First-principles data

## AlFe2Hf (space group P4/mmm, No. 123), neutral Fe-on-Hf antisite, 32 atoms per supercell, pure elements as reference
BEEF-vdW results
remark: doubtful: it includes the strain energy of another functional's geometry
E_f: 0.8 eV

## K2NaInP2 (space group C2/c), neutral H interstitial, 24-atom cell, from the pure elements
MACE-MPA-0 (machine-learned potential) results
E_f: 0.3 eV

## Pd3ScMg2 (space group P4/mmm, No. 123), neutral Mg monovacancy, 48 atoms per supercell, pure elements as reference
r2SCAN+D3(BJ) results
E_f: 2.3 eV

## NbSiC2 (space group Pmn21), neutral C vacancy (next to 3 Nb and 1 Si), 32-atom cell, from the pure elements
optB88-vdW results
remark: doubtful: it includes the strain energy of another functional's geometry
E_f: 0.9 eV

## Ni3CaSi2 (space group P6/mmm, No. 191), neutral Ni-on-Si antisite, 36 atoms per supercell, pure elements as reference
DFT-r2SCAN results
E_f: 1.2 eV

## ordered AlP0.5As0.5 (space group R3m, No. 160), neutral As monovacancy (site 1 of 4), 48 atoms per supercell, pure elements as reference
DFT-r2SCAN results
E_f: 4.5 eV

## HfZrCu2Sn4 (space group P4mm), neutral Zr vacancy, 32-atom cell, from the pure elements
DFT-HSE06 results
remark: doubtful: it includes the strain energy of another functional's geometry
E_f: 2.8 eV

## Fe6Ga2Al (space group C2/m), neutral Al-on-Fe antisite (next to 1 Al, 9 Fe and 4 Ga), 27-atom cell, from the pure elements
BEEF-vdW results
remark: doubtful: it includes the strain energy of another functional's geometry
E_f: 0.0 eV

## V2Ti4C3N3 (space group P4mm, No. 99), neutral vanadium monovacancy (next to 5 C and 1 N), 48 atoms per supercell, pure elements as reference
TM results
remark: doubtful: it includes the strain energy of another functional's geometry
E_f: 5.2 eV

## AgLaGeTe3 (space group P21/m, No. 11), neutral Ge-on-Te antisite (next to 1 Ag, 2 Ge and 3 La), 24 atoms per supercell, pure elements as reference
PET-OMat-S (machine-learned potential) results
E_f: 2.0 eV

## HgCd7S7Se (space group Cm, No. 8), neutral Cd monovacancy (site 2 of 5), 32 atoms per supercell, pure elements as reference
OFR2 results
remark: doubtful: it includes the strain energy of another functional's geometry
E_f: 4.1 eV

## WTa3 (space group P4/mmm, No. 123), neutral Ta monovacancy (next to 8 Ta), W-rich environment, 32 atoms per supercell
MS1 results
remark: doubtful: it includes the strain energy of another functional's geometry
E_f: 3.0 eV

## SnLa6O12 (space group R-3, No. 148), neutral La interstitial, 38 atoms per supercell, pure elements as reference
MACE-MPA-0 (machine-learned potential) results
E_f: -7.7 eV

## InBiZnS4 (space group Imma, No. 74), neutral Zn monovacancy, 28 atoms per supercell, pure elements as reference
DFT (LDA) results
remark: doubtful: it includes the strain energy of another functional's geometry
E_f: 2.7 eV

## Co4IrZr (space group F-43m, No. 216), neutral Ir monovacancy, 24 atoms per supercell, pure elements as reference
SevenNet-0 (machine-learned potential) results
E_f: 2.3 eV

## GeSi7C7Sn (space group Cm), neutral Ge-on-Si antisite (site 5 of 7), 48-atom cell, from the pure elements
DFT-HSE06 results
remark: doubtful: it includes the strain energy of another functional's geometry
E_f: 1.1 eV

## Ir4LaSrGe4 (space group P4/mmm, No. 123), neutral Ir-on-Ge antisite (site 1 of 2), 30 atoms per supercell, pure elements as reference
PET-OMat-S (machine-learned potential) results
E_f: 0.9 eV

## CuB2SnO6 (space group P-1, No. 2), neutral O monovacancy (site 2 of 3), 30 atoms per supercell, pure elements as reference
r2SCAN+rVV10 results
remark: doubtful: it includes the strain energy of another functional's geometry
E_f: 5.9 eV

## Hf3S2SeTe3 (space group P31m, No. 157), neutral Te monovacancy, 27 atoms per supercell, pure elements as reference
PET-OMAD-S+D3(BJ) (machine-learned potential) results
E_f: 2.6 eV

## ZrMnPt2 (space group P4/mmm), neutral Pt-on-Zr antisite, 32-atom cell, from the pure elements
SOGGA results
remark: doubtful: it includes the strain energy of another functional's geometry
E_f: 2.1 eV

## CdSr2O3 (space group Imm2, No. 44), neutral Cd interstitial, 30 atoms per supercell, pure elements as reference
DFT-PBEsol results
remark: doubtful
E_f: 3.2 eV

## Ga2In2PAs3 (space group Fmm2, No. 42), neutral As-on-P antisite, 32 atoms per supercell, pure elements as reference
DFT-PBEsol results
E_f: 0.1 eV

## ordered Sn0.4Ge0.2Si0.4 (space group P1, No. 1), neutral Sn-on-Ge antisite (next to 2 Si and 2 Sn), 30 atoms per supercell, pure elements as reference
DFT-PBEsol results
E_f: 0.1 eV

## ZrHfSe3Te (space group P-3m1, No. 164), neutral Zr monovacancy, 36 atoms per supercell, pure elements as reference
r2SCAN+D3(BJ) results
remark: doubtful
E_f: 5.3 eV